Computed values

We ran r²SCAN on an O vacancy with added N near the interface of amorphous HfO2 on amorphous In2O3 (5.4 Å into the amorphous HfO2 from interface 1) (remark: one site in one model; shallow levels aren't counted; the defect moves or rebonds away from this site; includes a wider rearrangement of the stack) and found that its thermodynamically stable charge state with EF at the valence band maximum of amorphous In2O3 is 4 e and its stable charge state at the CBM of amorphous In2O3 is -1 e.